First-principles data

| Compound | System | Theory | Ge-Br distance at the transition state (a bond that the reaction forms) [Å] | Ge-H distance at the transition state (a bond that the reaction forms) [Å] | Scissile Br–H bond length in the transition structure [Å] | TS bond distance of the Ge–Ge bond cleaved in the reaction [Å] | Lower bound for the imaginary wavenumber at the transition state [cm^-1] |
|---|---|---|---|---|---|---|---|
| H-Ge(100) surface (2×1, 1 H on each dimer atom) | etch step (*Ge)2(*GeH)GeH + HBr(g) → (*Ge)2GeHBr + *GeH2 (HBr breaking the Ge-Ge dimer bond), supercell cross-section 1.28 nm² | r2SCAN+rVV10 | 3.37 | 1.79 | 2.10 | 3.08 | 544 |